Crystal	Space group	Functional	Remark	Energy of mixing from Al2Sn2Se3S and Al2Ge2Se3S in the Fmm2 structure [meV/atom]
Al2SnGeSe3S	Cm	HSE06	doubtful: the cell and its end members may not have kept one structure	-7.036